{"formula": "H-terminated Si(111)", "case": "reaction GeH3SiH3(g) + H* → SiH3* + GeH4(g) (exchange with a surface group; the molecule's Si atom gives one of its own H atoms to the leaving group, and takes the surface's) at a surface Si atom, cell area 1.15 nm²", "xc": "HSE06-D3(BJ)//r²SCAN+rVV10 with a CCSD(T) cluster correction", "remark": "not checked against measurements", "reactant E_ad (negative for exothermic adsorption) [eV]": -0.30, "energy of the separated products relative to the separated reactants [eV]": -0.26, "ΔE_rxn from separated reactants to products still adsorbed on the surface [eV]": -0.48, "desorption energy of the gas-phase product [eV]": 0.22}
{"formula": "HF/H3PO4 etching of the Si–O bond of Si(OH)2–O in the cyclic cluster Si(OH)2O(SiH2O) modelling strained SiO2, in aqueous solution", "case": "3 additional explicit water molecules, 1 M preassociated etchant, associative pathway", "xc": "LC-ωPBE-D3(BJ)/SMD//B3LYP-D4", "remark": "this method missed its lab check", "Gibbs free energy barrier at 25 °C (largest rise from the reactants or any preceding minimum) [kJ mol⁻¹]": 22.4, "log10 of the pseudo-first-order Eyring rate constant per bond in s⁻¹ at 25 °C and 1 mol/L preassociated etchant": 8.9}